γ-InSe in space group R3m with As on 3.12% of its Se sites, N(As) = 5.3×10²⁰ cm⁻³, bulk, supercell with neutral dopants, site next to 3 In in the lower (−z) half-layer, fixed undoped r2SCAN+rVV10 lattice, Wyckoff site symmetry 3m, spin-orbit coupling omitted by HSE06 on r2SCAN+rVV10 geometries (remark: not checked against measurements; another form is close in energy, and other methods may prefer it) → VBM energy of the doped crystal relative to the pristine VBM, after alignment at the host cores 0.204 eV, fraction of spectral weight preserved at the valence band edge 87 %, arsenic character of the valence band edge 8.9 %, conduction-band shift ΔEc relative to the undoped crystal, aligned at the host cores 0.056 eV, Bloch character retained by the conduction band edge 99 %, As-projected weight of the conduction-band edge 1.2 %
gas-phase reaction InH2(CF3) → InH + CHF3 by PBE0-D3(BJ) (remark: not checked against measurements) → single-step entropy of activation, ΔS‡, at 298 K and 1 bar 11 J/(mol K)